In1 Mg3 Pd2 in P4/mmm; r2SCAN+SOC; density of states within about 0.2 eV of the Fermi energy: 0.309 states/eV per atom